DFT results

DFT-PBEsol run on RbBrCl2 (R-3m) finished: ΔE_f = -1.2 eV per atom [observed: RbBrCl2 (phase not stated): formation enthalpy = -116.2 kcal/mol, or -1.26 eV/atom (298 K)]